Computed values

With optB88-vdW//rev-vdW-DF2, we obtain for the reaction HCOOH* → CHOH* + O* on Ir(111) precovered with 1.9 (MeCp) per nm² (1.61 nm² cell) (remark: the same calculation in rev-vdW-DF2 missed its lab check on clean surfaces' barriers; any barrier to entering the layer is left out) an energy of the transition state relative to the gas-phase reactant of 0.06 eV.
Calculations on H2O2* decomposition to 2 OH* on the (111) surface of rhodium already carrying 1.9 cyclopentadienyl (Cp) groups per square nanometer (1.57 nm² cell) with r2SCAN+rVV10//rev-vdW-DF2 (remark: the same calculation in rev-vdW-DF2 missed its lab check on clean surfaces' barriers; any barrier to entering the layer is left out; the slab's lower magnetic state isn't used) yield an energy of the transition state relative to the gas-phase reactant of -0.78 eV.